DFT results

Calculations on a (110)-oriented Hf4 Rh5 Sc1 surface (P4/mmm, tetragonal) (9.2 Å film) with r2SCAN yield a surface formation energy of 1.56 J m-2.
With LDA, we obtain for neutral H at an interstitial site in Ge2 Ni4 Si2 Zr3 (C2/m, monoclinic) (33-atom cell) a density of states within about 0.4 eV of the Fermi energy of 0.421 states/eV per atom.
Calculations on a substitutional Sn impurity at the Mg site in ilmenite-type magnesium metagermanate (R3̄, rhombohedral) (1 in 8) with HSE06 yield a unit-cell parameter a of 4.994 Å, a lattice constant c of 14.00 Å, an avg. dopant–NN distance (6 neighbors) of 2.347 Å and a volumetric strain based on volume per atom of 4.213 %.
Calculations on a (100)-oriented Al1 Y2 Zn2 surface (P4/mbm, tetragonal) (6.9 Å film) with HSE06 yield a work function Φ of 2.89 eV.
With PBEsol, we obtain for the (001) surface of VPd2NiGe2 (P21/m) (7.2 Å film) a density of states within about 0.2 eV of the Fermi energy of 0.689 states/eV per atom, a near-EF spin polarization of 32.43 % and a maximum spin magnetic moment on a single atom of 1.532 μ_B.
With r²SCAN+rVV10, we obtain for a (010)-oriented F1 Lu1 O3 Se1 surface (P2₁/m, monoclinic) (13.8 Å film) (remark: doubtful: the cells may differ in a second way, such as a distortion that only some of them made, so their differences needn't come from the stated change) a computed energy band gap of 4.39 eV.
With WC, we obtain for a substitutional Al impurity at the Zn site (site 2 of 3) in Ba2 In3 Sn1 Zn4 (P4̄m2, tetragonal) (1 in 16) (remark: doubtful: it includes the strain energy of another functional's geometry) an energy of substitution of -0.25 eV.
Calculations on a (112̄0)-oriented Ir1 Ru3 surface (P6̄m2, hexagonal) (4.0 Å film) with PBEsol (remark: doubtful) yield a density of states within about 0.2 eV of the Fermi energy of 1.589 states/eV per atom.
Calculations on Ba5 S1 Se3 Te1 (Imm2, orthorhombic) with HSE06 yield a theoretical density of 4.844 g/cm^3, a mean NN distance of 3.279 Å, a unit-cell parameter a of 4.703 Å, a unit-cell edge length b of 6.696 Å, a lattice constant c of 23.59 Å and a Se–neighbour distance averaged over the 6 closest atoms of 3.328 Å.
With SevenNet-0+D3(BJ) (machine-learned potential), we obtain for a (010)-oriented Ag2 Mg1 S1 Se3 Si1 surface (Cm, monoclinic) (12.2 Å film) a surface formation energy of 0.62 J m-2.
With mBEEF, we obtain for RbNdO2 (R-3m) a net magnetic moment μ of 0.75 Bohr magnetons per atom.
Calculations on hafnium nitride (P6₃/mmc, hexagonal) with SCAN+rVV10 yield a density of states within about 0.4 eV of the Fermi energy of 0.234 states/eV per atom.
Calculations on a neutral O-site vacancy (site 2 of 3) in double perovskite Sc₂MnNiO₆ (40-atom cell) with r2SCAN (remark: not the ground state) yield a total spin magnetic moment of the cell of 20 μ_B and a maximum spin magnetic moment on a single atom of 3.202 μ_B.
Calculations on Br3 Fe1 Tl1 (Pnma, orthorhombic) with SevenNet-0 (machine-learned potential) yield an E_form of -0.69 eV per atom.
Calculations on Al1 In1 N6 Sc4 (Cmmm, orthorhombic) with GW (G0W0@HSE06) yield a computed energy band gap of 1.47 eV.
Calculations on silver indium telluride (P2₁, monoclinic) with MS0 (remark: doubtful: it includes the strain energy of another functional's geometry) yield an E_form of -0.26 eV per atom. In the lab, AgInTe2 (I-42d) shows a formation enthalpy of -123 kJ/mol.
Calculations on Al1 Ga1 In4 Sb6 (P3m1, trigonal) with r2SCAN yield a unit-cell parameter a of 4.543 Å and a lattice constant c of 22.27 Å.
Calculations on S substituting for Cl in K4H3Cl (Cmmm) (1 in 8) with HISS yield a computed largest gap near EF of 3.361 eV, a computed energy of the lowest unoccupied state relative to the highest occupied state of 1.758 eV, a total spin magnetic moment of the cell of 1 μ_B and a maximum spin magnetic moment on a single atom of 0.830 μ_B.
Calculations on As substituting for Sb in EuMg2Sb2 (P-3m1) (8.33% As) with SCAN+rVV10 yield a density of states within about 0.4 eV of the Fermi energy of 1.217 states/eV per atom, a near-EF spin polarization of 99.22 %, a total spin magnetic moment of the cell of 42 μ_B and a maximum spin magnetic moment on a single atom of 6.654 μ_B.
With HSE12s, we obtain for a (112̄0) surface slab of Ga2 Pd1 Sc4 Zn1 (about 9 Å thick ({110} on the underlying cubic axes), with Sn for the outermost Ga) a computed energy band gap of 0.00 eV.
Calculations on the (001) surface of Sc2MoO6 (P42/mnm) (13.9 Å film) with SCAN+rVV10 yield a computed minimum vertical band gap of 2.135 eV.
Calculations on Hf3 O12 Y4 (P1̄, triclinic) with PBEsol yield a cell volume per atom of 12.9 Å³/atom.
Calculations on Ta2AuAl (P4mm) with r2SCAN yield a density of states within about 0.2 eV of the Fermi energy of 0.494 states/eV per atom and an avg. Fermi velocity vF of 4.100 10⁵ m/s.
Calculations on a (110)-oriented Nb5 Ta4 Ti1 surface (P4/mmm, tetragonal) (9.3 Å film) with r2SCAN yield a work function Φ of 4.72 eV.